Computed values

the Σ31 (7-32)[11-2] symmetric tilt grain boundary in bcc W was studied in GGA-PBEsol (remark: not checked against measurements), where its separation energy equals 5.43 J/m².

the Σ21 (111) twist grain boundary in fcc Rh was studied in GGA-PBEsol (remark: not checked against measurements), where its separation energy equals 4.19 J/m².

the Cu-Cu contact between fcc (111) faces with interfacial Si at 3 at/nm² (bottom layer first, close-packed rows kept parallel, leads in twinned orientation) was studied in r²SCAN (remark: this method missed its lab check; an idealized interface), where its lowest work of separation over all cuts equals 2.90 J/m².

Within RPBE, Ru (hcp) bicrystal with a (1 1 -2 10) symmetric tilt boundary, rotation axis [1-100] (remark: not checked against measurements) is found to have a separation energy of 3.67 J/m².